Simulation summary

PdPt3Sb2 (C2/m) | HSE06 | theoretical fundamental gap including spin–orbit effects: 0.00 eV
Ni2CrSnO6 (R3) | r2SCAN+U | single-crystal elastic constant C11: 331 GPa | single-crystal elastic constant C12: 160 GPa | single-crystal elastic constant C13: 144 GPa | single-crystal elastic constant C33: 302 GPa | single-crystal elastic constant C44: 100 GPa | single-crystal elastic constant C14: -5.1 GPa
Rb₂CaCuCl₅ (Cmc2₁, no. 36) | r2SCAN+rVV10 | minimum Cu–Cl interatomic distance: 2.25 Å | minimum Ca–Cl interatomic distance: 2.67 Å | minimum Rb–Cl interatomic distance: 3.15 Å
DyTmCu2O4 (P-3m1) | r²SCAN | minimum Cu–O interatomic distance: 1.81 Å | minimum Tm–O interatomic distance: 2.25 Å | minimum Dy–O interatomic distance: 2.27 Å
TiAtCl2 (Amm2) | r2SCAN+U+rVV10 | electron effective mass along a: 4.2 m0 | electron effective mass along b: 16 m0 | effective mass of electrons along the crystallographic c axis: 19 m0
CuTiF₆ (P-1, no. 2) | r2SCAN+U | formation energy per atom: -2.97 eV/atom
GeS (P2₁/m, no. 11) | r2SCAN+rVV10 | K/G: 1.19 | longitudinal speed of sound: 3.82 km s⁻¹ | speed of sound (transverse waves): 2.41 km s⁻¹ | average sound velocity: 2.65 km s⁻¹ | θ_Debye: 283 K | glass limit of κ_lat: 0.62 W/mK
Ba₃ScB₉O₁₈ (P6₃/m, no. 176) | HSE06 | theoretical E_g: 7.33 eV
RbLiPuCl₅ (C2/c, no. 15) | r2SCAN+rVV10 shifted to the HSE06 gap | static index of refraction (electronic only): 1.61 | high-frequency dielectric constant ε_∞: 2.60 | index of refraction at 589 nm: 1.63 | static electronic birefringence: 0.013 | birefringence Δn at 589 nm: 0.010 | constringence: 45
C10H8Br2CdN2 (C2/c) | r2SCAN+rVV10 shifted to the HSE06 gap | static index of refraction (electronic only): 1.88 | high-frequency dielectric constant ε_∞: 3.52 | index of refraction at 589 nm: 1.94 | static electronic birefringence: 0.395 | birefringence Δn at 589 nm: 0.466 | constringence: 17
Ba₂Bi₂O₅ (P2₁/c, no. 14) | r²SCAN | single-crystal elastic constant C11: 96.5 GPa | single-crystal elastic constant C12: 40.1 GPa | single-crystal elastic constant C13: 9.3 GPa | single-crystal elastic constant C22: 129 GPa | single-crystal elastic constant C23: 46.4 GPa | single-crystal elastic constant C33: 65.4 GPa
Rb₂SrNiF₆ (Fm-3m, no. 225) | HSE06 | theoretical smallest direct gap: 6.56 eV
NiCuP (P4/nmm) | HSE06 | theoretical E_g: 0.00 eV
V₂CoNi (P4/mmm, no. 123) | r²SCAN | colour parameter L*: 83 | color coordinate a*: -2 | yellowness (b*): 2 | metric chroma C*_ab: 3
Tl₅Cd₂Cl₁₂ (C2/m, no. 12) | r2SCAN+rVV10 | theoretical E_g: 0.00 eV
IrSb2 (Pnnm) | r²SCAN | absorptive part of the interband relative permittivity at 0.5 eV: 9.7 | absorptive part of the interband relative permittivity at 0.75 eV: 6.4 | absorptive part of the interband relative permittivity at 1 eV: 8.9 | absorptive part of the interband relative permittivity at 1.25 eV: 8.9 | absorptive part of the interband relative permittivity at 1.5 eV: 9.1 | absorptive part of the interband relative permittivity at 2 eV: 11